TiPtAuAg (I-4m2) / EAM (force field) / lowest optical phonon at the zone centre (negative if imaginary) 97.10 cm⁻¹
GeSi5C2 (Pmm2), +2.4% uniaxial strain along [100] / HSE06 hybrid DFT / lowest optical phonon at the zone centre (negative if imaginary) 107.2 cm⁻¹
ordered MgS0.8Te0.2 (I-4m2), (001) plane strained biaxially by +1% / DFT (PBEsol) / lowest optical phonon at the zone centre (negative if imaginary) 49.26 cm⁻¹ / mean electronic relative permittivity 4.551 / long-wavelength refractive index (mean over directions) 2.133 / birefringence (extraordinary less ordinary index) -0.004
Cr2Ir (Fd-3m) / HSE06 hybrid DFT / lowest optical phonon at the zone centre (negative if imaginary) -472.7 cm⁻¹
In4Al2NAs5 (Pm) / MACE-MPA-0 (machine-learned potential) / lowest optical phonon at the zone centre (negative if imaginary) 44.58 cm⁻¹
Ag2CdSiSSe3 (Cm), +2% biaxial strain in the (001) plane / SevenNet-0 (machine-learned potential) / lowest optical phonon at the zone centre (negative if imaginary) 33.13 cm⁻¹
La5ScIn2N2 (I4/mmm) / HSE06 hybrid DFT / lowest optical phonon at the zone centre (negative if imaginary) 41.62 cm⁻¹
P2Se (P2_1/m), (001) plane strained biaxially by -1.5% / rVV10 / lowest optical phonon at the zone centre (negative if imaginary) 63.70 cm⁻¹
W2AuPd3 (Pmm2) / HSE06 hybrid DFT / lowest optical phonon at the zone centre (negative if imaginary) 71.68 cm⁻¹
CsRb3Br8 (Cm) / r2SCAN meta-GGA / lowest optical phonon at the zone centre (negative if imaginary) 15.81 cm⁻¹ / mean electronic relative permittivity 3.473 / long-wavelength refractive index (mean over directions) 1.863
MgScPtRh (F-43m) / DFT (PBEsol) / lowest optical phonon at the zone centre (negative if imaginary) 135.0 cm⁻¹ / electron-phonon coupling constant λ 0.159 / electrons' mean free path at 300 K 20.05 nm
RuO4 (C2/c) / rev-vdW-DF2 / lowest optical phonon at the zone centre (negative if imaginary) -37.21 cm⁻¹
LaYSc2Au4Al4 (C2/m), in the LaYSc2Au4Ga4 lattice / r2SCAN meta-GGA / lowest optical phonon at the zone centre (negative if imaginary) 62.46 cm⁻¹
As2SSe2 (R-3m), (0001) plane strained biaxially by -1.5% / r2SCAN+D3(BJ) / lowest optical phonon at the zone centre (negative if imaginary) 61.45 cm⁻¹
Ta4CN (P-3m1) / SevenNet-l3i5 (machine-learned potential) / lowest optical phonon at the zone centre (negative if imaginary) 56.59 cm⁻¹
HgAlSCl (P3m1) / DFT-LDA / lowest optical phonon at the zone centre (negative if imaginary) 26.44 cm⁻¹
Y2ZnAl (P4/mmm) / HSE06 hybrid DFT / lowest optical phonon at the zone centre (negative if imaginary) 117.3 cm⁻¹
AlCl3 (R-3), at 6 GPa / optB88-vdW / lowest optical phonon at the zone centre (negative if imaginary) 138.6 cm⁻¹
TaV2C2 (R-3m) / DFT (PBEsol) / lowest optical phonon at the zone centre (negative if imaginary) 170.4 cm⁻¹ / resistivity from phonons at 300 K (in the basal plane) 17.33 μΩ cm / resistivity from phonons at 300 K (along c) 15.84 μΩ cm / electron-phonon coupling constant λ 0.350 / electrons' mean free path at 300 K 6.628 nm
CuIr3 (Cmmm) / DFT (PBEsol) / lowest optical phonon at the zone centre (negative if imaginary) 60.87 cm⁻¹
BaAu2GeTe4 (I222) / PET-MAD-S 1.6 (machine-learned potential) (remark: doubtful: it relaxed to a cell whose proportions differ from the given one's by over 8%) / lowest optical phonon at the zone centre (negative if imaginary) 11.57 cm⁻¹
NbRh2Al3 (P4/mmm), +2% biaxial strain in the (001) plane, other dimensions held / r2SCAN meta-GGA / lowest optical phonon at the zone centre (negative if imaginary) 107.9 cm⁻¹
CdY2Ag (P4/mmm), -1.2% biaxial strain in the (001) plane / HSE06 hybrid DFT / lowest optical phonon at the zone centre (negative if imaginary) 76.35 cm⁻¹
HgGa4P4Te (R3m) / PET-MAD-S 1.6 (machine-learned potential) / lowest optical phonon at the zone centre (negative if imaginary) 18.33 cm⁻¹